First-principles data

## GaSeH [P1, No. 1]
HSE06+D3(BJ) results
computed minimum direct band gap: 2.977 eV

## chalcopyrite CdGeAs2
HISS+SOC results
computed minimum direct band gap: 0.690 eV
experimental value: band gap = 0.55 eV (chalcopyrite)

## Rb2PtF4Cl2 [I4/mmm, No. 139]
DD-RSH-CAM results
computed minimum direct band gap: 6.016 eV

## ZnCdSn2P3As [P1, No. 1]
HSE06 results
computed minimum direct band gap: 1.125 eV
hole effective mass (harmonic mean over directions): 0.163 m_e

## ZnAlAsS [R3m, No. 160], -3.6% biaxial strain in the (0001) plane
LC-ωPBE results
computed minimum direct band gap: 6.935 eV

## K3RbGe2As4 [Cm], +2% uniaxial strain along [100], other dimensions held
GLLB-SC results
computed minimum direct band gap: 2.209 eV

## Ti2SnPtS8 [P3m1]
r²SCAN0 results
computed minimum direct band gap: 2.035 eV

## ScInN2 [P3m1, No. 156], -4.5% uniaxial strain along [1-100], other dimensions held
AM05 results
computed minimum direct band gap: 1.523 eV

## LiAgGa2S4 [I-42m, No. 121], +2.4% biaxial strain in the (001) plane
evGW0@r²SCAN results
computed minimum direct band gap: 2.833 eV

## LiRhF4 [Cmmm]
rVV10 results
computed minimum direct band gap: 1.225 eV

## Si [C2/m, No. 12], +1% uniaxial strain along [100]
HSE06 results
computed minimum direct band gap: 1.184 eV
experimental value: unstrained Si (Fd-3m): smallest direct gap = 3.38 eV (298 K, approximate, transition at zone centre, electromodulation reflectance)

## Y5GaN6 [P2/m, No. 10]
HSE06 results
computed minimum direct band gap: 1.438 eV
hole effective mass (harmonic mean over directions): 0.421 m_e

## Ga3AlP2Sb2 [Cmm2, No. 35]
r²SCAN+rVV10 results
computed minimum direct band gap: 0.595 eV

## Zr2TiGeO8 [C222, No. 21]
HSE06 results
computed minimum direct band gap: 4.593 eV

## LaPtI [P-3m1, No. 164], +0.75% biaxial strain in the (0001) plane
MGGAC results
computed minimum direct band gap: 1.266 eV

## InAl3AsSb3 [Cm, No. 8], at 2 GPa
HSE06 results
computed minimum direct band gap: 1.091 eV